First-principles data

MoB3 (space group R-3m) | r²SCAN+SOC | ΔE$_{f}$ -0.33 eV atom⁻¹
zinc-blende GaP | RPA@r²SCAN | ΔE$_{f}$ -0.53 eV atom⁻¹; vs measured: formation enthalpy = -101 kJ/mol, or -0.523 eV/atom
IrNaSe$_{2}$ (space group R-3m, #166) | HSE06 hybrid DFT | ΔE$_{f}$ -0.78 eV atom⁻¹
Ti$_{2}$SiO$_{6}$ (space group P-31m, #162) | HSE06 hybrid DFT | ΔE$_{f}$ -2.83 eV atom⁻¹
ordered Al$_{0.25}$In$_{0.75}$OF (space group P3m1, #156) | HSE06 hybrid DFT | ΔE$_{f}$ -2.26 eV atom⁻¹
Sr$_{4}$GeSe$_{5}$ (space group I4, #79) | vdW-DF2 | ΔE$_{f}$ -1.82 eV atom⁻¹
TaNb2S2Se4 (space group P3m1) | PET-OMat-S (machine-learned potential) (remark: doubtful: it includes the strain energy of another functional's geometry) | ΔE$_{f}$ -0.87 eV atom⁻¹
AgLiMg$_{2}$ (space group Fm-3m, #225) | BLYP | ΔE$_{f}$ -0.28 eV atom⁻¹